DFT results

Tl2Pd2O7 (space group Fd-3m) by r²SCAN -> number of electrons in occupied 2p states per O atom 4.8, mean energy of the filled oxygen 2p states measured from the valence band edge -2.96 eV